Simulation summary

formula & space group & functional & result \\
\hline
CoTaSc$_2$ & Imm2 & HSE06 & v$_t$ (polycrystal) 2.997 km/s; Θ$_D$ (elastic) 376.6 K \\
NiFeZr$_4$ & I422 & PET-OMat-S (machine-learned potential) & formation energy -0.23 eV atom⁻¹ \\